Compound  Symmetry  Method  Result
cubic Mg$_4$P$_6$N$_{12}$Te  I$\bar{4}$3m  r2SCAN shifted to the HSE06 gap  direct-transition absorption onset at α = 10 × 10⁴ cm⁻¹ 6.57 eV; direct-transition absorption coefficient α(589 nm) 0.00 per μm; η$_{max}$ of an ideal 0.5 μm thick solar cell (direct transitions only) 0.0 %
rhombohedral BaSrRhCu  R3m  r2SCAN+rVV10  plasma frequency 2.04 eV; Fermi velocity v$_F$ (rms) 3.61 ×10⁵ m/s; resistivity–mean free path product (ρλ) 49.1 ×10⁻¹⁶ Ω m²; ħω_p,min 1.83 eV; ħω_p (max) 2.40 eV; figure of merit ρλ along the optimal transport axis 40.9 ×10⁻¹⁶ Ω m²
orthorhombic EuAl$_2$Se$_4$  Cccm  r2SCAN+rVV10  Al quadrupolar coupling constant C$_Q$ (absolute value) 3.11 MHz; highest ν$_{NQR}$(Al) 0.915 MHz
PtIn3Ga  C2/m  r2SCAN  Pt 5d PDOS at E$_F$ (states/eV/Pt atom) 0.18; In 5s PDOS at E$_F$ (states/eV/In atom) 0.091; In 5p PDOS at E$_F$ (states/eV/In atom) 0.32; Ga 4s PDOS at E$_F$ (states/eV/Ga atom) 0.073; Ga 4p PDOS at E$_F$ (states/eV/Ga atom) 0.23